Computed values

According to HSE06 ΔSCF on r2SCAN geometries, an O atom (neighbours Zn at 1.97 Å (which has 4 O), In at 2.17 Å (6 O), In at 2.17 Å (6 O), In at 2.22 Å (5 O)) in non-crystalline In-Zn oxide of metal composition In:Zn = 1:1 (non-defective cell, melt-quench realization 3) (remark: not checked against measurements; a learned potential made the glass) has a ΔEB(O 1s) with respect to the pristine-film O average of -0.05 eV.
At the PBEsol ΔSCF on HSE06 geometries level, an O atom (bonded to 2 Si at 1.63 to 1.65 Å with an angle of 132°; 3.3 Å from the defect's centre; 1.8 Å into the amorphous SiO2 from the interface) at an O vacancy (charge 0; 0.3 Å into the Si0.75Ge0.25 from the interface) in a stack of SiO₂/strained-Si₀.₇₅Ge₀.₂₅(001) (in-plane lattice constant of Si) (remark: atoms' shifts narrowly missed their lab check; one small model of the interface; the alloy is an ordered stand-in) shows an O 1s XPS peak shift toward higher binding energy from the average position inside the amorphous SiO₂ before the defect is introduced of -0.77 eV, an O 1s ΔBE (initial-state part, ref. mean BE inside a-SiO₂ without the defect) of 0.08 eV and an O 1s final-state shift, referenced to the mean peak position in the interior of the pristine amorphous SiO₂ of -0.85 eV.
According to r2SCAN ΔSCF, an O atom (neighbours Ga at 1.86 Å (which has 5 O), Zn at 1.97 Å (4 O), Zn at 2.14 Å (5 O), In at 2.20 Å (5 O)) in amorphous form of InGaZnO₄ (non-defective cell, melt-quench realization 6) (remark: not checked against measurements; a learned potential made the glass) has a ΔEB(O 1s) with respect to the pristine-film O average of 0.04 eV.
At the HSE06 ΔSCF level, an O atom (bonded to 2 Si at 1.61 to 1.63 Å with an angle of 166°; 1.6 Å from the defect's centre; 0.4 Å into the amorphous SiO2 from the interface) at a Si dangling bond (backed by two Si and one O) (charge 0; spin moment 1 μB; 0.8 Å into the Si from the interface) in a stack of SiO2 on Si(001) under 1.5% biaxial compression (remark: atoms' shifts narrowly missed their lab check; one small model of the interface; the mean of any spin-split line) shows an O 1s XPS peak shift toward higher binding energy from the average position inside the amorphous SiO₂ before the defect is introduced of -1.04 eV.
According to HSE06 ΔSCF on r2SCAN+rVV10 geometries, an O atom (bonded to H and C, and to Hf of the surface; donating an H bond to O) of intact adsorbed MeOH on hydroxyl-covered monoclinic HfO₂(-111) with OH densities of 2.3 nm⁻² (terminal) and 2.3 nm⁻² (bridging) (adsorbate coverage of 0.76 per nm²) (remark: not checked against measurements) has an O 1s core-electron binding energy shift (ΔCEBE) relative to O bonded to H and C in an isolated methanol molecule of -1.10 eV.
At the r2SCAN ΔSCF level, an O atom (neighbours Ga at 1.84 Å (which has 4 O), Ga at 1.86 Å (4 O), Zn at 1.90 Å (4 O); 2.65 Å from the defect) at an O vacancy holding one H (charge +1; as H on metal; the missing O was bonded to 3 Ga; nearest metals Ga at 1.7 Å, Ga at 2.7 Å, Zn at 3.2 Å, Ga at 3.3 Å and Zn at 3.5 Å) in amorphous In-Ga-Zn oxide (In:Ga:Zn = 1:2:1) (remark: not checked against measurements; a learned potential made the glass; without the cell's charged background, about 0.2 eV higher per unit of positive charge) shows a ΔEB(O 1s) with respect to the pristine-film O average of 0.55 eV.
At the PBEsol ΔSCF on r2SCAN geometries level, an O atom (bonded to 1 Ti at 1.95 Å and 2 Hf at 2.12 to 2.21 Å; 3.1 Å from the defect's centre; 2.1 Å into the monoclinic HfO2(010) from the electrode's outer plane) at C on N's site (in the electrode's outer plane) in a stack of O-enriched TiN(001)/monoclinic HfO₂(010)/TiN(001) heterostructure (O excess of 3.7 nm⁻²) (remark: atoms' shifts narrowly missed their lab check; one small model of the interface) shows a defect-induced shift in the O 1s binding energy of the same atom of -0.02 eV, an initial-state term of ΔEB(O 1s) relative to the same atom in the defect-free model of -0.06 eV and a ΔEB^final(O 1s), screening term only, vs. the same atom without the defect of 0.04 eV.
At the HSE06 ΔSCF on r2SCAN geometries level, Hf on Y's site in cubic Y2O3 [Ia-3] (charge +1, on the Y site with 6 O at 2.25 to 2.33 Å, atom: O with 1 Hf at 2.09 Å and 3 Y at 2.32 to 2.39 Å, 2.1 Å from the defect) (remark: such values missed their lab check) shows a ΔEB(O 1s) relative to the perfect crystal of 0.64 eV.
At the r2SCAN ΔSCF level, an O atom (neighbours Ga at 1.89 Å (which has 4 O), Ga at 1.91 Å (4 O), Zn at 2.11 Å (4 O), Zn at 2.20 Å (4 O)) in amorphous Ga-Zn oxide (Ga:Zn = 2:1) (defect-free, quenched sample 2) (remark: not checked against measurements; a learned potential made the glass) shows a ΔEB(O 1s) with respect to the pristine-film O average of 0.54 eV.
According to r2SCAN ΔSCF on r2SCAN+rVV10 geometries, an O atom (in CO2; bonded to C, and to Si of the surface; accepting an H bond from O) of reacted CO2 (turned into C2H3O2 (with CH3 from the slab, on Si)) on α-cristobalite SiO₂ (101) with a trimethylsiloxy grafting density of 2.4 nm⁻² and a surface OH density of 2.4 nm⁻² (adsorbate coverage of 0.61 per nm²) (remark: not checked against measurements; one of several forms of this termination; other products may be lower) has an O 1s core-level shift with respect to C-bound O in gaseous CO₂ of -3.41 eV, an initial-state contribution to the oxygen 1s chemical shift from oxygen bonded to carbon in CO₂ vapour of -1.24 eV and a core-hole screening part of the O 1s CLS relative to O bonded to C in an isolated CO₂ molecule of -2.17 eV.
According to HSE06 ΔSCF on r2SCAN geometries, an O atom (neighbours Zn at 2.02 Å (which has 4 O), In at 2.10 Å (5 O), In at 2.17 Å (5 O), Zn at 2.39 Å (5 O)) in amorphous In-Ga-Zn-O (In:Ga:Zn = 3:1:2) (non-defective cell, melt-quench realization 5) (remark: not checked against measurements; a learned potential made the glass) has a ΔEB(O 1s) with respect to the pristine-film O average of -0.60 eV.
At the HSE06 ΔSCF level, an O atom (bonded to 2 Si at 1.61 Å with an angle of 143°; 5.2 Å into the amorphous SiO2 from the interface) in a stack of SiO₂/Si₃N₄ (remark: atoms' shifts narrowly missed their lab check; one small model of the interface) shows an O 1s core-level shift with respect to the mean binding energy in the a-SiO₂ interior of -0.10 eV.